{"compound": "K3NaTe2", "space_group": "P-4m2", "method": "DFT-LDA", "mixing energy relative to K2Te and Na2Te in the Fm-3m structure [meV atom⁻¹]": 24.16}